Simulation summary

compound; space group; system; functional; remark; result
hydroxylated α-Al2O3(0001), with 15.3 bridging OH per nm²; -; "C atom (in a molecule with no bond to the surface; bonded to 3 H and N; one of 2 alike) of intact adsorbed 1,3-dimethylimidazol-2-ylidene, coverage 0.73 per nm²"; HSE06 ΔSCF on r²SCAN+rVV10 geometries; not checked against measurements; core-level C 1s binding-energy shift (relative to C bonded to 3 H and N in gaseous IMe) -0.79 eV
GaN(0001) with 75% OH and 25% H2O on the top-layer Ga sites; -; "C atom (in C5HF6O2, which has no bond to the surface; bonded to O and 2 C; one of 2 alike) of reacted hexafluoroacetylacetone (enol) (split into C5HF6O2 (with no bond to the surface) and H (on O)), at a coverage of 0.95/nm²"; r²SCAN ΔSCF on r²SCAN+rVV10 geometries; "not checked against measurements; the slab has an unscreened polarization field; the surface is metastable, as it has a lower form; other products may be lower; less sure, as electrons probably drifted into a level that the hole pulls down"; "core-level C 1s binding-energy shift (relative to C bonded to O and 2 C in gaseous Hhfac, a mean over 2 such atoms) -2.21 eV; final-state (screening) part of the C 1s shift (relative to C bonded to O and 2 C in gaseous Hhfac, a mean over 2 such atoms) -1.16 eV"
α-cristobalite SiO2(101) with 2.4 OSiMe3 and 2.4 OH per nm²; -; "C atom (in C5H5F3O2; bonded to H and 2 C) of reacted trifluoroacetylacetone (enol) (turned into C6H8F3O2 (with CH3 from the slab, on Si)), coverage 0.61 per nm²"; HSE06 ΔSCF on r²SCAN+rVV10 geometries; "not checked against measurements; one of several forms of this termination; other products may be lower"; core-level C 1s binding-energy shift (relative to C bonded to H and 2 C in gaseous Htfac) -1.91 eV
SiO2 on 4H-SiC(0001) and (000-1); -; "C atom (bonded to 4 Si at 1.87 to 2.01 Å; 2.9 Å from the defect's centre; 1.5 Å into the 4H-SiC from the interface at the Si face (0001) of 4H-SiC) at a C vacancy (charge 0; 3.8 Å into the 4H-SiC from the interface at the Si face (0001) of 4H-SiC) in a stack"; PBEsol ΔSCF on HSE06 geometries; "atoms' shifts narrowly missed their lab check; one small model of the interface"; "ΔEB(C 1s) relative to the mean EB inside the 4H-SiC without the defect 0.32 eV; initial-state contribution to the C 1s core-level shift relative to the mean line position inside defect-free 4H-SiC 0.48 eV; core-hole relaxation contribution to the C 1s chemical shift vs. the defect-free 4H-SiC interior average -0.16 eV"
bare Ru(0001) surface; -; C atom (bonded to 2 H, C and P) of intact adsorbed BuPO3H2, at a coverage of 0.63/nm²; RPBE ΔSCF on r²SCAN+rVV10 geometries; not checked against measurements; core-level C 1s binding-energy shift (relative to C bonded to 2 H, C and P in gaseous BuPO3H2, after adding the adsorbate-free surface's work function) -0.91 eV
clean Cu2O(111); -; "C atom (in C3H7Cl2Si; bonded to 2 H and 2 C) of reacted Si(nPr)Cl3 (split into C3H7Cl2Si (on Cu and O) and Cl (on Cu)), at a coverage of 0.81/nm²"; PBEsol ΔSCF on r²SCAN+rVV10 geometries; "not checked against measurements; another termination may be more stable; the surface is metastable, as it has a lower form; includes a rearrangement of the slab; other products may be lower"; core-level C 1s binding-energy shift (relative to C bonded to 2 H and 2 C in gaseous Si(nPr)Cl3) -0.66 eV
hydroxylated monoclinic HfO2(-111), with 2.3 terminal OH and 2.3 bridging OH per nm²; -; "C atom (in C9H16HfN2; bonded to H, 2 C and Hf; one of 5 alike) of the adsorbed product of the step O-Hf(C5H5)(NMe2)2* + O → O-Hf(C5H5)(NMe2)(NMeCH2)* + OH (earlier: HfCp(NMe2)3 binds at O-H and loses NMe2 as HNMe2), coverage 0.76 per nm²"; r²SCAN ΔSCF on r²SCAN+rVV10 geometries; "not checked against measurements; the product may have lower forms"; "shift in carbon 1s binding energy from that of carbon bonded to H, 2 C and Hf in gaseous cyclopentadienyltris(dimethylamido)hafnium -0.32 eV; initial-state part of the C 1s shift (relative to C bonded to H, 2 C and Hf in gaseous HfCp(NMe2)3) 0.54 eV; ΔEFS, final-state contribution to the C 1s BE shift relative to C bonded to H, 2 C and Hf in gaseous CpHf(NMe2)3 -0.86 eV"
bare Ge(100), with buckled dimers (p(2×2)); -; "C atom (in C2H5; bonded to 2 H and C, and to Ge of the surface; one of 2 alike) of the adsorbed product of the step ZnEt* → Zn* + Et* (earlier: ZnEt2 dissociates at its bond to Et), coverage 0.78 per nm²"; r²SCAN ΔSCF on r²SCAN+rVV10 geometries; "not checked against measurements; the product may have lower forms"; "C 1s XPS binding-energy shift relative to C bonded to 3 H and C in gaseous diethylzinc (DEZ) -1.65 eV; initial-state part of the C 1s shift (relative to C bonded to 3 H and C in gaseous ZnEt2) 1.01 eV; screening part of the C 1s XPS binding-energy shift relative to C bonded to 3 H and one C in gas-phase DEZ -2.66 eV"
clean (101)-oriented anatase-type TiO2 surface; -; "C atom (bonded to O and 2 C; one of 2 alike) of intact adsorbed acetylacetone (enol), at a coverage of 0.86/nm²"; PBEsol ΔSCF on r²SCAN+rVV10 geometries; "not checked against measurements; less sure, as electrons probably drifted into a level that the hole pulls down"; C 1s XPS binding-energy shift w.r.t. C bonded to O and 2 C in gas-phase 2,4-pentanedione (Hacac), bond lengths C-O 1.25 Å and C-C 1.43 to 1.50 Å 0.18 eV
Si3N4(0001) (β phase, NH2: 6.0 nm⁻², NH: 6.0 nm⁻²); -; "C atom (in a molecule with no bond to the surface; bonded to 2 H and 2 C; one of 2 alike) of intact adsorbed Ru(EtCp)2, at a coverage of 0.67/nm²"; PBEsol ΔSCF on r²SCAN+rVV10 geometries; not checked against measurements; core-level C 1s binding-energy shift (relative to C bonded to 2 H and 2 C in gaseous Ru(EtCp)2) -1.07 eV
clean InP(110); -; "C atom (in C2H6Al; bonded to 3 H and Al; C-Al 1.95 Å) of the adsorbed product of the step AlMe3 → AlMe2* + Me*, at a coverage of 0.68/nm²"; PBEsol ΔSCF on r²SCAN+rVV10 geometries; "not checked against measurements; the product may have lower forms"; C 1s core-level shift with respect to C bound to 3 H and Al in gaseous TMA -1.19 eV
4H-SiC; -; O replacing C neighboring Ga replacing Si, 4H polytype, charge +1, on the Si site with 4 C at 1.89 to 1.90 Å and the C site with 4 Si at 1.88 to 1.90 Å, atom: C with 3 Si at 1.85 to 1.88 Å and 1 Ga at 1.94 Å, 1.9 Å from the defect; PBEsol ΔSCF on r²SCAN geometries; such values missed their lab check; "C 1s binding energy shift with respect to the corresponding site in the pristine bulk 0.07 eV; C 1s BE shift referenced to the mean over C sites in the pristine host 0.10 eV"
bare Co(0001) surface; -; C atom (bonded to H and 2 C, and to 3 Co of the surface) of intact adsorbed CoCp2, at a coverage of 1.19/nm²; PBEsol ΔSCF on r²SCAN+rVV10 geometries; "not checked against measurements; partly dissociated, with a bond stretched by over 18%; at best metastable, as a reacted form is lower"; XPS chemical shift of C 1s vs. C bonded to 4 H in CH4(g) (adsorbate-free surface work function added) -1.07 eV
bare RuAl(110); -; "C atom (bonded to H and 2 C, and to Ru of the surface; one of 3 alike) of intact adsorbed Pt(MeCp)Me3, coverage 1.00 per nm²"; RPBE ΔSCF on r²SCAN+rVV10 geometries; "not checked against measurements; partly dissociated, with a bond stretched by over 18%; at best metastable, as a reacted form is lower"; core-level C 1s binding-energy shift (relative to C bonded to H, 2 C and Pt in gaseous Pt(MeCp)Me3, a mean over 3 such atoms, after adding the adsorbate-free surface's work function) -1.62 eV
clean rutile SnO2(110); -; "C atom (in C9H17HfN2; bonded to 3 H and N; C-N 1.41 Å) of reacted HfCp(NMe2)3 (split into C9H17HfN2 (on O) and C2H6N (on Sn)), at a coverage of 0.78/nm²"; r²SCAN ΔSCF on r²SCAN+rVV10 geometries; "not checked against measurements; other products may be lower"; "C 1s core-level shift relative to C bonded to 3 H and one N in gas-phase CpHf(NMe2)3 1.19 eV; initial-state shift ΔE_init(C 1s) relative to C bonded to 3 H and N in a free CpHf(NMe2)3 molecule 2.63 eV; C 1s final-state shift with respect to C bonded to 3 H and N in the free HfCp(NMe2)3 molecule -1.44 eV"
hydrogen-passivated Si(100)-2×1 surface with a single H on every dimer atom; -; "C atom (in C8H18N2Ni; bonded to 3 H and C; C-C 1.50 Å) of the adsorbed product of the step Si-H* + Ni(iPr-amd)2 → Si-Ni(iPr-amd)* + HiPr-amd (iPr-amd = N,N'-diisopropylacetamidinato), at a coverage of 0.85/nm²"; r²SCAN ΔSCF on r²SCAN+rVV10 geometries; "not checked against measurements; the product may have lower forms"; "C 1s binding energy shift relative to C bonded to 4 H in gas-phase CH4 -0.35 eV; initial-state C 1s chemical shift referenced to C bonded to 4 H atoms in the free CH4 molecule 1.70 eV; C 1s BE shift due to final-state effects, referenced to C with 4 bonded H neighbors in CH4 vapor -2.05 eV"
clean TiN(100); -; C atom (bonded to H and 2 C, and to Ti of the surface) of intact adsorbed MgCp2, at a coverage of 0.86/nm²; RPBE ΔSCF on r²SCAN+rVV10 geometries; "not checked against measurements; partly dissociated, with a bond stretched by over 18%"; core-level C 1s binding-energy shift (relative to C bonded to H, 2 C and Mg in gaseous MgCp2, after adding the adsorbate-free surface's work function) -2.51 eV
bare cubic TaN(100), distorted; -; C atom (bonded to O and 2 C, and to Ta of the surface) of intact adsorbed acetone, coverage 0.65 per nm²; RPBE ΔSCF on r²SCAN+rVV10 geometries; "not checked against measurements; the thin slab distorts; the surface is metastable, as it has a lower form; the slab is probably too thin, so it may be 0.4 eV off"; core-level C 1s binding-energy shift (relative to C bonded to O and 2 C in gaseous acetone, after adding the adsorbate-free surface's work function) -5.31 eV
bare wurtzite ZnO(10-10) surface; -; "C atom (in C2H5S; bonded to 3 H and C) of reacted EtSH (split into C2H5S (on Zn) and H (on O)), at a coverage of 0.75/nm²"; r²SCAN ΔSCF on r²SCAN+rVV10 geometries; "not checked against measurements; other products may be lower"; "binding-energy shift of the C 1s photoelectron peak relative to C attached to 3 H and one C in gaseous ethanethiol -1.05 eV; initial-state part of the C 1s shift (relative to C bonded to 3 H and C in gaseous EtSH) 0.49 eV; final-state (screening) part of the C 1s shift (relative to C bonded to 3 H and C in gaseous EtSH) -1.54 eV"
hydroxylated m-ZrO2(-111) slab with 4.5 bridge-bonded OH per nm² of surface; -; "C atom (in C7H12NZr; bonded to H, 2 C and Zr; one of 5 alike) of the adsorbed product of the step O-Zr(C5H5)(NMe2)2* → O-ZrH(C5H5)(NMe2)* + MeN=CH2 (earlier: ZrCp(NMe2)3 binds at O-H and loses NMe2 as HNMe2), at a coverage of 0.75/nm²"; HSE06 ΔSCF on r²SCAN+rVV10 geometries; "not checked against measurements; the product may have lower forms"; core-level C 1s binding-energy shift relative to C bonded to H, 2 C and Zr in gaseous ZrCp(NMe2)3 -0.57 eV
amorphous Ta2O5 surface with OH at an areal density of 4.7 nm⁻²; -; "C atom (in C9H24N3Zr; bonded to 2 H, N and C; one of 3 alike) of the adsorbed product of the step O-H* + Zr(NEtMe)4 → O-Zr(NEtMe)3* + HNEtMe, at a coverage of 0.79/nm²"; HSE06 ΔSCF on r²SCAN+rVV10 geometries; "not checked against measurements; one small patch, and a learned potential made the glass; the surface is metastable, as it has a lower form; the product may have lower forms"; C 1s core-level shift (CLS) vs. gas-phase TEMAZ C bonded to 2 H, N and C -0.71 eV
hydroxylated hexagonal La2O3(0001) with a surface OH concentration of 10.0 × 10¹⁴ cm⁻²; -; "C atom (in C7H12NOZr; bonded to 3 H and N; one of 2 alike) of the adsorbed product of the step O-Zr(C5H5)(NMe2)2* + H2O → O-Zr(C5H5)(NMe2)(OH)* + HNMe2 (earlier: ZrCp(NMe2)3 binds at O-H and loses NMe2 as HNMe2), at a coverage of 0.83/nm²"; r²SCAN ΔSCF on r²SCAN+rVV10 geometries; "not checked against measurements; one of several forms of this termination; the surface is metastable, as it has a lower form; the product may have lower forms; a little less sure, as it converged slowly"; "C 1s BE shift vs. C bonded to 3 H and N in ZrCp(NMe2)3(g) -1.63 eV; final-state (screening) component of the C 1s core-level shift relative to C bonded to 3 H and one N neighbour in gaseous cyclopentadienyltris(dimethylamino)zirconium -0.92 eV"
C; Fd-3m; Cd on C's site, charge -2, atom: C with 3 C at 1.48 Å and 1 Cd at 1.92 Å, 1.9 Å from the defect; PBEsol ΔSCF on r²SCAN geometries; "such values missed their lab check; one k-point can split like atoms by about 0.3 eV"; C 1s core-level shift relative to the perfect crystal -4.19 eV
bare Cu(100) surface; -; "C atom (in C6H18N3Sn; bonded to 3 H and N; one of 6 alike) of reacted Sn(NMe2)4 (split into C6H18N3Sn (on Cu) and C2H6N (on Cu)), at a coverage of 0.99/nm²"; r²SCAN ΔSCF on r²SCAN+rVV10 geometries; "not checked against measurements; other products may be lower"; "Fermi-referenced carbon 1s binding energy plus the adsorbate-free surface's work function, minus the 1s binding energy of carbon bonded to 3 H and N in gaseous Sn(NMe2)4 -1.02 eV; ΔEB(C 1s), initial-state part (vs. C bound to 3 H and N in gas-phase Sn(NMe2)4, adsorbate-free surface WF added) 0.76 eV; final-state (screening) part of the C 1s shift (relative to C bonded to 3 H and N in gaseous Sn(NMe2)4, after adding the adsorbate-free surface's work function) -1.78 eV"